{"compound": "As2Se2S", "space_group": "C2/m", "method": "r²SCAN+rVV10 shifted to the HSE06 gap", "computed E_onset − E_g [eV]": 0.19, "optical absorption edge at 10 μm⁻¹ (direct transitions only) [eV]": 1.74, "α at 589 nm (direct transitions only) [per μm]": 24, "limiting efficiency of a 0.5-micrometre-thick solar cell based on the direct absorption spectrum [%]": 26.6}
{"compound": "Ba2Pd6ZnIn", "space_group": "R-3", "method": "DFT (r2SCAN)", "electric field gradient (EFG) V_zz at indium nuclei [×10²¹ V/m²]": -19.1, "η_Q(In)": 0.00, "magnitude of e²qQ/h at the In site [MHz]": 356, "highest ν_NQR(In) [MHz]": 59.4}
{"compound": "NiScZn2", "space_group": "Cmcm, #63", "method": "DFT (r2SCAN)", "C44 [GPa]": 47.7, "C55 [GPa]": 75.0, "C66 [GPa]": 31.1}
{"compound": "GaO6PtTa", "space_group": "P42nm, #102", "method": "DFT (r2SCAN)", "ΔE(VB1–VB2) [eV]": 0.00}